Simulation summary

Substitutional Pb on the As site (Pb$_{As}$) (4-fold site) in orthorhombic Ca$_{2}$Cu$_{4}$GeAs$_{3}$ [C222, No. 21] (1 in 9) was studied in vdW-DF3-opt1 (remark: doubtful: it includes the strain energy of another functional's geometry), where its substitutional energy equals 1.02 eV. Within PET-OMat-S (machine-learned potential), substitutional I on the S site (I$_{S}$) (site 2 of 3) in trigonal Mg$_{2}$Cd$_{2}$S$_{3}$Se [P3m1, No. 156] (1 in 12) is found to have a substitutional energy of 1.35 eV. Within AM05, substitutional Ag on the Cu site (Ag$_{Cu}$) in tetragonal MgCu$_{2}$GeTe$_{4}$ [I$\bar{4}$2m, No. 121] (1 in 10) (remark: doubtful: it includes the strain energy of another functional's geometry) is found to have a substitutional energy of 0.06 eV. Substitutional Ti on the Sn site (Ti$_{Sn}$) in fluorite-type PtSn$_{2}$ (1 in 16) was studied in MACE-MPA-0 (machine-learned potential), where its substitutional energy equals -0.75 eV. Substitutional Ag on the Rh site (Ag$_{Rh}$) (12-fold site) in tetragonal YRh$_{3}$P [I4mm, No. 107] (1 in 15) was studied in r2SCAN, where its substitutional energy equals 1.05 eV. Substitutional Se on the Te site (Se$_{Te}$) in orthorhombic MgTe$_{2}$ [Pnnm, No. 58] (1 in 32) was studied in r²SCAN+D3(BJ)-ATM (remark: doubtful: it includes the strain energy of another functional's geometry), where its substitutional energy equals -0.34 eV. Within r2SCAN, C substituting for Ge (site 8 of 8) in Sn3Ge8Si [Cm] (1 in 24) (remark: doubtful) is found to have a substitutional energy of 2.93 eV. Substitutional Li on the Ag site (Li$_{Ag}$) in hexagonal BaSr$_{2}$Ag$_{6}$ [P6/mmm, No. 191] (1 in 18) was studied in HSE06 (remark: doubtful: it includes the strain energy of another functional's geometry), where its substitutional energy equals 0.22 eV. Substitutional Ag on the Cd site (Ag$_{Cd}$) in B1 CdSe (1 in 16) was studied in HSE06 (remark: doubtful: it includes the strain energy of another functional's geometry), where its substitutional energy equals 1.63 eV. Within r²SCAN+rVV10, substitutional Bi on the Sb site (Bi$_{Sb}$) in double perovskite Ba$_{2}$YSbO$_{6}$ (1 in 4) is found to have a substitutional energy of 2.98 eV. Substitutional Al on the Ge site (Al$_{Ge}$) (site 4 of 5) in monoclinic SnGe$_{5}$Te$_{6}$ [Cm, No. 8] (1 in 15) was studied in r2SCAN, where its substitutional energy equals -0.13 eV. Within PBEsol, substitutional As on the S site (As$_{S}$) in hexagonal CsYbS$_{2}$ [P6$_{3}$/mmc, No. 194] (1 in 16) is found to have a substitutional energy of 2.49 eV. S substituting for O in ZrSiO4 [I41/amd] (1 in 32) was studied in MACE-MPA-0 (machine-learned potential), where its substitutional energy equals 4.63 eV. Substitutional O on the N site (O$_{N}$) (site 4 of 6) in trigonal ScGa$_{2}$Al$_{3}$N$_{6}$ [P3m1, No. 156] (1 in 18) was studied in MACE-MPA-0 (machine-learned potential), where its substitutional energy equals -2.01 eV. Ti substituting for Nb (11-fold site) in Nb5Si3 [Fmmm] (1 in 20) was studied in optB88-vdW (remark: doubtful: it includes the strain energy of another functional's geometry), where its substitutional energy equals -0.35 eV. Substitutional Nb on the Hf site (Nb$_{Hf}$) (site 1 of 3) in tetragonal Hf$_{5}$Rh$_{4}$Zn [P4/mmm, No. 123] (1 in 20) was studied in r2SCAN (remark: doubtful), where its substitutional energy equals 1.20 eV. Substitutional Cd on the Mg site (Cd$_{Mg}$) in tetragonal MgLa$_{2}$Ir$_{3}$Ge$_{4}$ [P$\bar{4}$m2, No. 115] (1 in 4) was studied in r²SCAN+SOC (remark: doubtful: it includes the strain energy of another functional's geometry), where its substitutional energy equals 0.59 eV. Within r²SCAN+rVV10, substitutional Ni on the Pt site (Ni$_{Pt}$) (11-fold site) in tetragonal Pt$_{5}$SnP [P4/mmm, No. 123] (1 in 20) is found to have a substitutional energy of 0.02 eV. Substitutional Br on the Se site (Br$_{Se}$) (site 2 of 2) in tetragonal ordered ZnS$_{0.25}$Se$_{0.75}$ [I$\bar{4}$2m, No. 121] (1 in 12) was studied in mBEEF (remark: doubtful: it includes the strain energy of another functional's geometry), where its substitutional energy equals 1.79 eV. Within r2SCAN, substitutional Ag on the Cu site (Ag$_{Cu}$) in monoclinic Hf$_{6}$PdCu [C2/m, No. 12] (1 in 4) is found to have a substitutional energy of 0.26 eV. Substitutional K on the Sr site (K$_{Sr}$) in monoclinic SrPt$_{3}$P [C2/m, No. 12] (1 in 6) was studied in r²SCAN+rVV10+SOC (remark: doubtful: it includes the strain energy of another functional's geometry), where its substitutional energy equals 2.36 eV. Within PBEsol, substitutional Pd on the Ta site (Pd$_{Ta}$) in cubic perovskite KTaO$_{3}$ (1 in 7) (remark: doubtful) is found to have a substitutional energy of 10.65 eV. Within PET-OMat-S (machine-learned potential), substitutional Se on the Cl site (Se$_{Cl}$) (site 1 of 2) in rhombohedral Na$_{2}$CdSnCl$_{6}$ [R3, No. 146] (1 in 24) is found to have a substitutional energy of 2.31 eV. Substitutional I on the Se site (I$_{Se}$) (next to 3 Hf) in trigonal Hf$_{2}$ZrS$_{4}$Se$_{2}$ [P3m1, No. 156] (1 in 8) was studied in BEEF-vdW (remark: doubtful: it includes the strain energy of another functional's geometry), where its substitutional energy equals 0.60 eV.